Task: estimate the PET-MAD-S 1.6 (machine-learned potential) result for the (11$\bar{2}$0) facet of Ta$_2$Nb$_2$CN (P3m1) (6.2-Å-thick slab).
Answer: surface energy 3.23 J/m²

Task: estimate the DFT-r2SCAN result for the (110) surface of Sc2Zr2Ag (I4/mmm) (9.0 Å film).
Answer: surface energy 1.34 J/m²